{"compound": "alpha-PbO2-type germanium dioxide", "system": "start: r²SCAN", "method": "GW (G0W0@r²SCAN)", "calculated energy gap [eV]": 4.8, "observed": "GeO2 (rutile, P42/mnm): band gap = 4.68 eV"}
{"compound": "orthorhombic RuOsTe4", "space_group": "P21212, No. 18", "method": "HSE06", "calculated energy gap [eV]": 1.1}
{"compound": "orthorhombic TiTcSi", "space_group": "Pnma, No. 62", "method": "r2SCAN", "calculated energy gap [eV]": 0.0}
{"compound": "zinc blende gallium nitride", "space_group": "F-43m, No. 216", "method": "HSE06+D3", "calculated energy gap [eV]": 3.2, "observed": "band gap = 3.23 eV (cubic, 300 K)"}
{"compound": "Sr7Ru12O36(O2)2", "space_group": "P-1", "method": "HSE06", "calculated energy gap [eV]": 1.9}
{"compound": "trigonal Ta3Fe4AlSb2", "space_group": "P3m1, No. 156", "method": "HSE06", "calculated energy gap [eV]": 1.3}
{"compound": "tetragonal BaSrZnTeO6", "space_group": "P4/nmm, No. 129", "method": "r²SCAN+rVV10", "calculated energy gap [eV]": 1.9}
{"compound": "SiSe2", "space_group": "P42/nmc", "method": "HSE06", "calculated energy gap [eV]": 1.9, "observed": "SiSe2 (phase not stated): band gap = 2.4 eV"}
{"compound": "orthorhombic UGe7V8O32", "space_group": "Fmm2, No. 42", "method": "r²SCAN+U", "calculated energy gap [eV]": 0.2}
{"compound": "orthorhombic Pm2Zr2O7", "space_group": "Ama2, No. 40", "method": "HSE06", "remark": "4f levels left out", "calculated energy gap [eV]": 5.4}
{"compound": "BeGaAsTe", "space_group": "R3m", "method": "r²SCAN+rVV10", "calculated energy gap [eV]": 1.3}
{"compound": "rhombohedral K27NaLi4Si32", "space_group": "R3, No. 146", "method": "HSE06", "calculated energy gap [eV]": 2.1}
{"compound": "trigonal (NH4)2W3(S2)6S", "space_group": "P31m, No. 157", "method": "HSE06+D3", "calculated energy gap [eV]": 2.7}
{"compound": "Ag2In2SF6", "space_group": "Fd-3m", "method": "HSE06", "calculated energy gap [eV]": 1.0}
{"compound": "alpha-Bi2O3", "space_group": "P21/c", "method": "HSE06", "calculated energy gap [eV]": 3.6, "observed": "band gap = 2.8 eV (approximate)"}
{"compound": "tetragonal CuMg2InS4", "space_group": "I-42m, No. 121", "method": "HSE06", "calculated energy gap [eV]": 2.4}